- (11-20)-oriented NaLi4NBr2 surface (R-3m), 3.8 Å film: HSE mean NN distance 2.166 Å, vertical distance between the film's topmost and bottommost nuclei 2.338 Å, minimum nearest-neighbour distance 1.867 Å
- zirconium palladium germanide ZrPdGe (Pnma), (001) slab, 3.8 Å film: r²SCAN mean NN distance 2.555 Å, vertical distance between the film's topmost and bottommost nuclei 2.287 Å, minimum nearest-neighbour distance 2.439 Å